Simulation summary

ErCrTeO6 (space group P-31c)
functional: r²SCAN+U
ρ: 6.78 g/cm^3
signed distance to the hull of all other phases (positive above): -10 meV/atom